DFT results

CrSnSeO4 in P1 by r2SCAN+U+rVV10 → density 5.46 g/cm³, E_compound − E_competing phases 51 meV/atom
Ca3HfO5 in Pmma, no. 51, nonmagnetic calculation by r2SCAN → density 4.72 g/cm³, E_coh per atom 6.37 eV per atom
B4 magnesium sulfide by r2SCAN → density 2.06 g/cm³, E_coh per atom 3.99 eV per atom; vs lab value: MgS (Fm-3m): cohesive energy = 4 eV per atom (from formation heats); MgS (cubic, Fm-3m): density = 2.68 g/cm³ (298 K)
Rb7Mg3Os2Ta2O12F9 in P4/nmm, no. 129 by r2SCAN → density 6.47 g/cm³, E_compound − E_competing phases 38 meV/atom, E_coh per atom 5.12 eV per atom
Ca2TiF6 in P-3m1, no. 164 by r2SCAN+U → density 3.51 g/cm³, E_compound − E_competing phases 9 meV/atom
Nb2CN in P63/mmc, no. 194 by PBEsol → density 8.11 g/cm³, E_compound − E_competing phases 11 meV/atom, Fermi-level density of states 0.23 per eV per atom
CrNiC in Pmn21, no. 31 by r2SCAN → density 6.65 g/cm³, E_compound − E_competing phases 151 meV/atom, E_coh per atom 5.10 eV per atom, Fermi-level density of states 0.40 per eV per atom
TiCrAs in Pnma by r2SCAN → density 6.47 g/cm³, E_compound − E_competing phases 48 meV/atom, E_coh per atom 4.34 eV per atom, Fermi-level density of states 0.24 per eV per atom